Calculated properties

compound, symmetry, system, functional, result
RbCl3, R-3m, in the KCl3 lattice, HSE06, calculated bandgap 3.92 eV
NbBaP2, R-3m, -, r2SCAN+SOC, atomic volume 22.6 A^3/atom